DFT results

Task: estimate the hybrid DFT (HSE06) result for CaGaSn (P63/mmc) (at 1 GPa).
Answer: theoretical energy gap 0.00 eV